Task: estimate the r2SCAN+rVV10 result for adsorbed GaCl3 on clean anatase-TiO2(101) (molecular adsorption, coverage 0.86 nm⁻²).
Answer: shortest bond from adsorbate Cl to surface Ti 2.69 Å, shortest bond from adsorbate Ga to surface O 1.87 Å and largest change in Ga-Cl bond length on adsorption 0.116 Å

Q: What does r2SCAN+rVV10 give for Cl2 adsorbed on the bare (0001) facet of Ti (coverage 0.84 per nm², reacted: split into 2 × Cl (on Ti), 1 Cl-Cl bond opened) (remark: the slab's magnetism is unchecked; the slab's magnetism is probably much exaggerated)?
A: The shortest bond from adsorbate Cl to surface Ti is 2.46 Å.